DFT results

With r2SCAN+SOC, we obtain for tetragonal Al3Zr5 (space group I4/mcm) a DOS within ~0.4 eV of E_F of 1.027 states/eV per atom.